{"compound": "Si30B8O72 glass (a borosilicate with cation ratio B:Si = 4:15)", "system": "one NH3 molecule, at one cell's bottleneck, in a ring of 7 Si and 7 O atoms, centred 1.27 Å from the nearest atom of the undisturbed glass, closest contact H to O 1.86 Å", "method": "rev-vdW-DF2 on r2SCAN+rVV10 geometries", "remark": "not checked against measurements; the glass is a bond-switching model; a lower path may be missing", "Ea for permeation (highest transition state on the easiest route through the glass vs. the free gas) [eV]": 0.78, "energy barrier for diffusion along the easiest path through the glass (highest point minus lowest-energy site) [eV]": 1.80}
{"compound": "non-crystalline TiSi2O6", "system": "one Ne atom, at one cell's bottleneck, in a ring of 1 Ti, 7 Si and 8 O atoms, centred 1.75 Å from the nearest atom of the undisturbed glass, closest contact Ne to O 2.46 Å", "method": "rev-vdW-DF2 on r2SCAN+rVV10 geometries", "remark": "not checked against measurements; a learned potential made the glass", "Ea for permeation (highest transition state on the easiest route through the glass vs. the free gas) [eV]": 0.53, "energy barrier for diffusion along the easiest path through the glass (highest point minus lowest-energy site) [eV]": 0.63}